Compound & Case & Functional & Remark & Result \\
\hline
OH-functionalized amorphous SiO$_2$ (4.1 groups/nm²) & reaction (O)2Si(OEt)2* + H2O → (O)2Si(OH)(OEt)* + EtOH (co-reactant's ligand exchange; following O-H* + Si(OEt)4 → O-Si(OEt)3* + EtOH and then O-H* + O-Si(OEt)3* → (O)2Si(OEt)2* + EtOH; the grafted Si is bonded to two O of the surface), 1.45 nm² cell & r2SCAN+rVV10 & this method missed its lab check on barriers; one patch of a glass that a learned potential made & transition-state energy above the adsorbed reactants 1.14 eV; transition-state energy relative to the separated reactants 0.63 eV; activation barrier for the reverse reaction, starting from the adsorbed products 1.08 eV \\
(2×1)-reconstructed Ge(100) surface with each dimer atom capped by a single H & etch step (*Ge)2(*GeH)Ge(CH3) + HF(g) → (*Ge)2GeF(CH3) + *GeH2 (HF breaking the Ge-Ge dimer bond), 1.28 nm² cell & HSE06-D3(BJ)//r2SCAN+rVV10 with a ωB97M-V cluster correction & r2SCAN+rVV10 missed its lab check on barriers & intrinsic activation barrier (referenced to the adsorbed reactants) 1.50 eV; transition-state energy relative to the separated reactants 1.34 eV; E$_a$,rev 1.78 eV \\
clean AlN(000-1)-2×2 with Al adatoms & reaction N2H4(g) → NH2* + NH2* (dissociative adsorption; NH2 goes to the Al adatom and NH2 to the N rest atom) at an adatom and the nearest rest atom (bare Al and bare N), 1.00 nm² cell & rev-vdW-DF2//r2SCAN+rVV10 & r2SCAN+rVV10 missed its lab check on barriers & transition-state energy relative to the adsorbed state 1.08 eV; transition-state energy relative to the separated reactants -0.94 eV; E$_a$,rev 2.09 eV \\
H-covered Si(001)-(2×1) with unrebonded SB step edges, apart from the reacting sites & reaction SiCl3* + H* → SiCl2* + HCl(g) (elimination from an adsorbed fragment; the group's Cl leaves with the other site's H) at two neighbouring atoms of a step's edge (Si-SiCl3 and Si-H), 4.73 nm² cell & rev-vdW-DF2//r2SCAN+rVV10 & not checked against measurements; a lower path may exist & reaction barrier 2.99 eV \\
clean GaN (10-10) facet & reaction AsH3(g) → AsH2* + H* (dissociative adsorption; AsH2 goes to the Ga atom and H to the N atom) at two top atoms that face each other across a trough (bare Ga and bare N), 1.32 nm² cell & r2SCAN+rVV10 & this method missed its lab check on barriers & transition-state energy relative to the adsorbed state 0.24 eV; transition-state energy relative to the separated reactants -0.63 eV; E$_a$,rev 1.38 eV \\
hydrogenated amorphous silicon, with 10% H (modelled as H12Si108) & reaction Si-H + HBr → Si-Br + H2 of one molecule with one Si-H bond, at one 1.49 Å bond picked for a low transition state, with the attacked Si bonded to H at 1.49, Si at 2.37, Si at 2.42 and Si at 2.48 Å, and the leaving H to 1 Si & rev-vdW-DF2 on r2SCAN+rVV10 geometries & barely checked against measurements; a learned potential made the glass; other bonds change too; probably about 0.2 eV too low, to judge by coupled cluster on molecules; the highest of 3 saddles; a higher saddle may lie on the way; the gap nearly closes, so one determinant may be unreliable & activation energy E$_a$ from the lowest-energy pre-reaction state at the bond 0.14 eV \\
(110) surface of diamond covered with hydrogen except at the reaction site & reaction H(g) + CH3* → CH4(g) (abstraction by a radical) at a surface C atom, a neighbouring C bears H, 1.07 nm² cell & rev-vdW-DF2//r2SCAN+rVV10 & r2SCAN+rVV10 missed its lab check on barriers & transition-state energy relative to the adsorbed state 0.71 eV; transition-state energy relative to the separated reactants 0.68 eV; E$_a$,rev (from adsorbed products) 2.74 eV; energetic span δE, max(E$_j$ − E$_i$) with state j after state i, desorption included 0.71 eV \\
β-Si$_3$N$_4$(0001) with a mixed termination of 6.0 NH and 6.0 F per nm² & etch step (*N)SiF3 + H(g) → *N• + SiHF3(g) (H• breaking the last Si-N back bond, from the Si side; once the site has reacted with 2 HF), 1.50 nm² cell & r2SCAN+rVV10 & this method missed its lab check on barriers; a lower path may exist; semilocal DFT tends to lower or remove radicals' barriers & intrinsic activation barrier (referenced to the adsorbed reactants) 0.78 eV; transition-state energy relative to the separated reactants 0.70 eV; E$_a$,rev (from adsorbed products) 0.36 eV; maximum energy increase from any state to any later state along the reaction path, counting desorption 0.85 eV \\
β-ZrF$_4$(100) surface & ligand transfer F* + SiFCl3 → Cl* + SiF2Cl2, which hands Cl to a top Zr atom (originally bonded to 6 F), 1.54 nm² cell & RPBE//r2SCAN+rVV10 & r2SCAN+rVV10 missed its lab check on barriers & ΔE‡ relative to the adsorbed state 1.29 eV; transition-state energy relative to the separated reactants 1.71 eV; reverse activation barrier relative to the adsorbed products 1.05 eV; highest overall barrier between any state and a later state, with the desorption step counted 1.71 eV \\